Computed values

Q: What does r2SCAN+rVV10 give for AgS2 (#69)?
A: The theoretical band gap is 0.0 eV.